An In atom (with a share of the trapped electrons; neighbours O at 2.15, 2.20, 2.31 and 2.61 Å; nearest metal In at 2.87 Å; 5.34 Å from the defect) at interstitial H (charge -1; as a hydroxyl; nearest metals Ga at 2.4 Å, Zn at 2.5 Å, In at 2.6 Å, Zn at 2.8 Å and Zn at 2.8 Å) in amorphous 1:3:2 indium-gallium-zinc oxide was studied in DFT (r2SCAN) (remark: not checked against measurements; a learned potential made the glass; metals trap two of the electrons, and in HSE06 such forms are almost never as stable as charge +1; without the cell's charged background, about 0.2 eV higher per unit of positive charge; with the core hole its sign may differ), where its initial-state In 1s core-level shift (CLS) from the mean In binding energy in the defect-free film equals 0.55 eV and its In 1s binding energy shift without final-state effects, relative to the same atom in the absence of the defect equals 0.64 eV.